Computed values

[r²SCAN+rVV10] initially bare rutile TiO2(110), after adsorbing 1.7 HCl per nm², 1.15 nm² cell (remark: sensitive to the slab's thickness): pre-modification mean Bader charge of surface O that becomes bonded to 1 added H = -1.04 e, mean net atomic charge (Bader) after modification, surface O with 1 added H neighbours = -1.23 e, mean d(O–Ti) of intact back bonds, pre-modification, surface O receiving 1 added H = 1.817 angstrom, mean O–Ti back-bond length after modification, intact back bonds of surface O bonded to 1 added H = 1.997 angstrom
[transition-state theory on optB88-vdW//r²SCAN+rVV10] amorphous HfO2 with 6.7 OH/nm², reaction [C6H6N]* + Hf(MeCp)2Me(OMe) → Me* + [C6H6N]Hf(MeCp)2(OMe) (Hf(MeCp)2Me(OMe) = methoxo(methyl)bis(methylcyclopentadienyl)hafnium) at a full inhibitor layer of aniline (bound by aniline + OH* → C6H6N* + H2O; 4.2 per nm²), 1.19 nm² cell, gas at 10 Pa (remark: not checked against measurements; one patch of a glass that a learned potential made; with estimated vibrations): Arrhenius desorption energy E_des of the gaseous product, T = 250 °C = 1.15 eV, common logarithm of k_des in s⁻¹ for the volatile product at 250 °C = 9.3